[rev-vdW-DF2] surface reaction MoO2Cl2* → MoO2Cl* + Cl* on silicon-terminated tetragonal MoSi2(112) precovered with 4.0 N(CH3)2/nm², slab area 1.24 × 10⁻¹⁴ cm² per cell (remark: this method missed its lab check on clean surfaces' barriers; the surface itself rearranges; it may split as it lands; the saddle has no imaginary mode on a rigid slab): ETS − EIS, with the adsorbed reactant as initial state = 0.19 eV
[r²SCAN] AuAl2 (space group #225), Bi incorporated on the Al sublattice: q_Bader(Bi) = 0.15 e, Bi magnetic moment = 0 μ_B, relaxation volume = 15.2 Å³, nearest Bi–Au separation = 2.78 angstrom, nearest Bi–Al separation = 3.11 angstrom
[transition-state theory on HSE06-D3(BJ)//r²SCAN+rVV10 with a CCSD(T) cluster correction] Cl/Si0.5Ge0.5(100)-(2×1) at a coverage of one Cl on each dimer atom, etch step (*Si)2GeCl2 + HCl(g) → (*Si)GeCl3 + *SiH (HCl breaking the Ge-Si back bond; once the site has reacted with 1 HCl), at the germanium atom that originally has 2.17 and 2.19 Å Ge-Cl bonds and 2.41 and 2.43 Å Ge-Si bonds, losing the 2.43 Å bond, 1.22 nm² per cell (remark: r2SCAN+rVV10 missed its lab check on barriers; includes the strain of a crowded layer; one random arrangement of the alloy): common logarithm of the rate in s⁻¹ per empty site for crossing the barrier from the gas at 1 Torr and 25 °C = -32.2, common logarithm of the rate in s⁻¹ per empty site for crossing the barrier from the gas at 1 Torr and 250 °C = -17.2, common logarithm of the rate in s⁻¹ per empty site for crossing the barrier from the gas at 1 Torr and 600 °C = -9.1, decadic logarithm of the barrier-crossing rate constant in s⁻¹ from the adsorbed state at 25 °C = -26.1, decadic logarithm of the barrier-crossing rate constant in s⁻¹ from the adsorbed state at 250 °C = -10.1
[PBEsol with a finer k-mesh on r²SCAN+rVV10 geometries] (0001)-oriented wurtzite Al0.67Sc0.33N between shorted (110)-oriented molybdenum electrodes, 8 cation planes thick, ordered alloy with zigzag chains of the rarer cation, bcc Mo strained to fit the film, abrupt single-domain model, with 1/3 N removed and 1/3 O added for each outermost cation at its top interface, polarized away from the top interface (remark: the same calculation in HSE06 missed its lab check): electron Schottky barrier height with polarization pointing away from the interface = 0.83 eV, electron Schottky barrier height with polarization pointing toward the interface = 1.17 eV, φBp at the interface where P points from the electrode into the film = 2.05 eV, hole SBH at the interface on the head side of the polarization vector = 1.71 eV
[LAK on r²SCAN geometries] amorphous ternary oxide containing gallium and zinc in a mole ratio of 2 to 1, Ga atom (neighbours O at 1.93, 1.97, 1.98, 2.02 and 2.19 Å; H at 1.67 Å; nearest metal Ga at 2.81 Å; 1.67 Å from the defect) at interstitial H (charge -1; as H on metal; nearest metals Ga at 1.7 Å, Zn at 1.8 Å, Ga at 2.2 Å, Zn at 3.0 Å and Ga at 3.1 Å) (remark: such values missed their lab check; a learned potential made the glass; usually not the lowest form at this charge): ⁷¹Ga quadrupole coupling constant (C_Q) = 14.3 MHz, quadrupolar asymmetry = 0.42
[HISS] 4H-carborundum, V_Si-F_i pair, Si(h) site, total magnetization 1 μ_B (q = 0) and 2 μ_B (q = -1) (remark: the spin is unsure; may be a broken-symmetry spin state; such barriers missed their lab check, and real ones can be far lower): classical barrier for hole capture at charge state -1 (configuration-coordinate diagram) = 1.84 eV, Marcus barrier height for hole trapping at the defect with charge -1 = 1.91 eV
[HSE06] zinc-blende gallium monophosphide (space group F-43m, No. 216), B_i center (remark: a lower state may be missing; a further charge may be stable; this method missed its lab check): lower limit of the stable charge states = -1 e
[PBEsol] Li and Ta co-doped wurtzite AlN (12.5% and 12.5% of cation sites, respectively), fully relaxed, one Al36Li6Ta6N48 SQS, uniform switching through the layered hexagonal (P6_3/mmc) structure (remark: not checked against measurements): transition-state energy for polarization switching, relative to the initial polar state = 48.3 meV per formula unit, ΔE between final and initial polarization states, E_final − E_initial, with dopants kept on their original sites = -36.9 meV per formula unit, spontaneous polarization Ps (half the switched charge along c) = 107.8 μC/cm2
[HSE06 on r²SCAN geometries] amorphous Ga-Zn oxide (Ga:Zn = 1:5), O atom (bonded to 4 Zn; 2.66 Å from the defect) at interstitial H (charge -1; as H on metal; nearest metals Zn at 1.6 Å, Zn at 1.7 Å, Zn at 2.4 Å, Zn at 2.4 Å and Zn at 3.0 Å) (remark: such values missed their lab check; a learned potential made the glass; usually not the lowest form at this charge): C_Q(¹⁷O) = -3.12 MHz
[DD-PBE0 on HSE06 geometries] hexagonal lanthanum(III) oxide, V_O center, charge -2, spin 1, on the O site with 4 La at a mean 2.39 Å, about C3v symmetry, nucleus: O with 4 La at 2.35 to 2.48 Å, 8.49 Å from the atom with the most spin: Fermi contact hyperfine coupling a_iso of ¹⁷O = 2.38 MHz, anisotropic part b of the ¹⁷O hyperfine interaction (A∥ = a_iso + 2b) = 0.17 MHz, e²qQ/h for ¹⁷O = -0.54 MHz, spin-up minus spin-down electron count in the atom's Voronoi cell = -0.003 electrons
[BEEF-vdW on rev-vdW-DF2 geometries] bare AlN(10-10) surface, ordered monolayer of the amine C10H6F17N (R-NH2 → RNH2*, R = 1H,1H,2H,2H-perfluorodecyl), 3.24 molecules/nm², 1 per cell (remark: this kind of calculation missed its lab check; such changes were mostly too negative; protons moved, so the layer isn't quite the equation's product): Φ_coated − Φ_uncoated (step in E_vac at zero band bending) = 0.33 eV
[r²SCAN on HSE06 geometries] HfO2 (space group Pca21), interstitial O next to interstitial O, charge +1, spin 1/2, about C1 symmetry, nucleus: O with 1 O at 1.32 Å and 2 Hf at 2.15 to 2.18 Å, part of the defect and with the most spin (remark: this charge is never the stable one; the electron may be partly the host's own): spin-up minus spin-down electron count in the atom's Voronoi cell = 0.455 electrons